At the transition-state theory on rev-vdW-DF2//r2SCAN+rVV10 level, hexamethyldisilazane adsorbed on amorphous SiO2 surface with an OH density of 4.1 nm⁻² (1.45 nm² periodic slab, gas held at 10 Pa) (remark: not checked against measurements; one patch of a glass that a learned potential made; the reference surface relaxed to a lower form; the slab has a lower form) shows a log10 θeq of the intact molecule at 250 °C, neglecting reactions of -4.9.